Simulation summary

Stillinger-Weber (force field) run on ZnTe (space group P63mc), -0.5% uniaxial strain along [0001] finished: strain energy = 0.130 meV/atom, uniaxial stress (tension positive) = -0.290 GPa